DFT-r2SCAN predicts that the Sc3RuC4 (100) surface (space group Immm) (6.6 Å film) has a density of states within about 0.2 eV of the Fermi energy of 0.649 states/eV per atom.

DFT-PBE predicts that the ordered Sc0.5Al0.5N (10-10) surface (space group R-3m) (5.3 Å film) has a surface energy σ of 2.76 J/m^2.

Experimentally, Fe3Ge (P63/mmc) has a = 5.174, c = 4.222 Å (DO19 (Ni3Sn type), powder, X-ray diffraction). DFT (LDA) predicts that Fe3Ge (space group P63/mmc) has a lattice constant a of 4.955 angstrom, a lattice constant c of 4.037 angstrom, a density of 9.292 g/cm³, an average distance from each atom to its closest neighbor of 2.453 angstrom and a shortest nearest-neighbor distance of 2.445 angstrom.

MACE-MPA-0+D3(BJ) (machine-learned potential) gives In3Al3Sb4As2 (space group Cm) a ΔHf of -0.11 eV atom⁻¹.

rev-vdW-DF2 gives a sheet of MgPbO2 (space group P4mm) (2 layers) a cleavage energy Ecl of 0.20 J/m^2.

SevenNet-l3i5+D3(BJ) (machine-learned potential) predicts that a two-dimensional structure of 1T-SnSe2 (space group P-3m1) (4 layers) has a cleavage energy Ecl of 0.34 J/m^2.

PBE+D3(BJ) gives a sheet of BiInSe3 (space group P21/m) (1 layer) a cleavage energy Ecl of 0.38 J/m^2.

DFT (LDA) gives Zn6GaAl3O12 (space group Cm) a calculated VBM–CBM gap of 1.42 eV.

DFT-r2SCAN gives Ta2WMo3C3N3 (space group P31m) a density of states within about 0.4 eV of the Fermi energy of 0.239 states/eV per atom.

DFT-HSE06 predicts that In_Sn (site 1 of 2) in MgZnSn4O10 (space group Amm2) (1 in 12) has a calculated largest gap near EF of 2.111 eV, a calculated E_LUMO − E_HOMO of 0.134 eV and a maximum spin magnetic moment on a single atom of 0.305 μ_B.

Experiment gives CdSnAs2 (I-42d) a formation enthalpy of -60.7 kJ/mol. PET-OMAD-S (machine-learned potential) gives CdSnAs2 (space group R-3m) a ΔHf of -0.02 eV atom⁻¹.

DFT-PBEsol predicts that Sr2HfTiO6 (space group Amm2) has a lattice constant a of 7.916 angstrom, a unit-cell edge length b of 5.702 angstrom, a lattice constant c of 5.757 angstrom, a density of 6.360 g/cm³, an average distance from each atom to its closest neighbor of 2.062 angstrom and an average distance d_avg from Hf to the 6 nearest atoms of 2.041 angstrom.

DFT (LDA) gives the antifluorite K2PtCl6 (111) surface (17.3 Å film) a surface energy σ of 0.20 J/m^2.

SevenNet-0 (machine-learned potential) gives HfTa4NbN6 (space group Cm) a bulk elastic modulus of 315 GPa.

WC gives the MgHg2Te3 (100) surface (space group I-4m2) (9.2 Å film) (remark: doubtful: it includes the strain energy of another functional's geometry) a surface energy σ of 0.27 J/m^2.

DFT-r2SCAN predicts that PtCu2 (space group I4/mmm) has a density of states within about 0.2 eV of the Fermi energy of 0.343 states/eV per atom and an avg. Fermi velocity vF of 8.591 10⁵ m/s.

DFT-r2SCAN predicts that the Fe2O3 (10-11) surface (space group R-3c) (5.8 Å film) has a density of states within about 0.2 eV of the Fermi energy of 0.362 states/eV per atom, a spin polarization near the Fermi level of 24.52 % and a maximum spin magnetic moment on a single atom of 3.194 μ_B.

PBE0@PBE predicts that the (010) surface of Mg2SnO4 (space group Pbam) (4.9 Å film) has a calculated Eg^dir of 5.661 eV.

DFT-r2SCAN gives the (11-20) surface of CoNi (space group P-6m2) (6.1 Å film) a calculated VBM–CBM gap of 0.00 eV.

DFT-HSE06 predicts that ZrS2 (space group Pca21) has a calculated Eg^dir of 2.020 eV.

WC predicts that the fcc Rh (111) surface (6.6 Å film) (remark: doubtful: it includes the strain energy of another functional's geometry) has a surface energy σ of 2.38 J/m^2.

DFT-PBEsol gives the Li2TaSbO6 (11-20) surface (space group R-3) (7.8 Å film) a surface energy σ of 1.52 J/m^2.

PBE0@PBE predicts that a two-dimensional structure of Sb2Se2Te (space group R3m) (2 layers) has a calculated Eg^dir of 1.112 eV.

In the lab, bulk Sc2O3 (cubic, Ia-3) shows a band gap of 6.0 eV. DFT-PBE predicts that the Sc2O3 (0001) surface (space group R-3c) (7.1 Å film) has a calculated Eg^dir of 5.016 eV.

DFT-PBE gives NaBiSSe (space group Pmn21) a lattice constant a of 4.307 angstrom, a unit-cell edge length b of 12.03 angstrom, a lattice constant c of 3.900 angstrom, a density of 5.637 g/cm³, an average distance from each atom to its closest neighbor of 2.862 angstrom and a shortest nearest-neighbor distance of 2.781 angstrom.

As measured, Nb (Im-3m) has a mean surface energy of 2.1 J/m² (high temperature, printed temperature unit doubtful). DFT (LDA) predicts that the bcc Nb (110) surface (9.2 Å film) has a surface energy σ of 2.41 J/m^2.

DFT (LDA) predicts that the c-BAs (110) surface (20.4 Å film) (remark: doubtful: it includes the strain energy of another functional's geometry) has a surface energy σ of 1.83 J/m^2.

optB88-vdW predicts that Ta (space group Im-3m) has a density of states within about 0.4 eV of the Fermi energy of 1.317 states/eV per atom.

PET-OMat-S (machine-learned potential) predicts that ThIrCd (space group P-62m) has an atomic volume of 22.7 Å³/atom.

DFT-PBE predicts that S_C in Hf2CSn MAX phase (space group P63/mmc) (1 in 8) (remark: doubtful) has a density of states within about 0.4 eV of the Fermi energy of 0.322 states/eV per atom.

vdW-DF-cx gives TaMoS3Se (space group P3m1) (remark: doubtful) a density of states within about 0.4 eV of the Fermi energy of 0.344 states/eV per atom.

DFT-PBE gives the (11-20) surface of TeO3 (space group R-3c) (5.1 Å film) an electron affinity of 7.84 eV.